Calculated properties

revTPSS predicts that Sc2TaC2N [P-3m1] has a net spin moment of 0.00 μB/atom.
r²SCAN gives Be₇SiN₆ [P3̄m1] a net spin moment of 0.00 μB/atom.
r²SCAN predicts that Zn(OH)2 [P212121] has a net spin moment of 0.00 μB/atom.
r²SCAN predicts that NaSrVSiO₆ [F4̄3m] has a net spin moment of 0.00 μB/atom.